[PBEsol on HSE06 geometries] diamond cubic Si (Fd-3m, no. 227), complex of a Si interstitial and a Ge substitutional, charge -1, spin 1/2, about Cs symmetry, nucleus: Si with 4 Si at 2.35 to 2.36 Å, 4.33 Å from the atom with the most spin, mean of 2 alike (remark: probably depends on the cell's size; sensitive to the k-mesh; the isotropic part lacks core polarization): ²⁹Si a_iso = -74.3 MHz, silicon-29 dipolar hyperfine coupling constant (A∥ − A_iso)/2 = -1.43 MHz